Simulation summary

hydroxylated α-cristobalite SiO$_{2}$(101) (single silanols, 4.9 OH/nm²), band of the bend of OH bonded to Hf and Si (the higher in wavenumber of 2 such; one mode per cell) at the reacting site after the step Ta-O-H* + HfCl4 → Ta-O-HfCl3* + HCl (earlier: TaCl5 binds at O-H and loses Cl as HCl, then H2O replaces the grafted group's Cl with OH, releasing HCl (four times)), cell area 1.6 nm² / r2SCAN+rVV10 (remark: not checked against measurements; the product may have lower forms) / infrared intensity (per cell, field normal to the surface) 160 km/mol